When La2TiFeO6 (Fm-3m) is calculated with DFT-r2SCAN, the average volume per atom is 12 Å^3/atom.
We ran PET-OMat-S (machine-learned potential) on Hf₃NbO₈ (#38) and found that its average volume per atom is 11 Å^3/atom.
When MoN₂Zr (#187) (+1% biaxial strain in the (10-10) plane) is calculated with DFT-r2SCAN, the average volume per atom is 11 Å^3/atom.
We ran PET-OMat-S+D3(BJ) (machine-learned potential) on Bi₄MgO₁₂Zn (#6) and found that its average volume per atom is 14 Å^3/atom.